[MACE-MPA-0 (machine-learned potential)] orthorhombic Sr3PtAl2InSn2 (Amm2): volume = 27 Å^3/atom
[HSE06] monoclinic CsCaMnCl6 (C2): smallest interatomic separation = 2.299 Å
[rVV10] InGaSe3 (P21/m), sheet, 3 layers (remark: doubtful): conduction band minimum below the vacuum level = 4.6 eV
[r2SCAN] B11 TiAg (P4/nmm), Ta_Ti, 1/16 substitution: density of states within about 0.4 eV of the Fermi energy = 0.579 states/eV per atom
[r2SCAN] tetragonal Ti2Nb (I4/mmm): density of states within about 0.2 eV of the Fermi energy = 1.654 states/eV per atom, avg. Fermi velocity vF = 2.829 10⁵ m/s
[PET-OMat-S (machine-learned potential)] hexagonal Hf2Zr7 (P-62m): lowest zone-centre optic mode frequency (negative when imaginary) = 19.23 cm-1
[HSE06] cubic NaRaIrH6 (F-43m): volume = 14 Å^3/atom
[r2SCAN+D3(BJ)-ATM] monoclinic ordered Zr0.25Ti1.75C (Pm), V_C^{0} (site 3 of 3), pure-element reservoirs, 36-atom supercell: E_f = 3.3 eV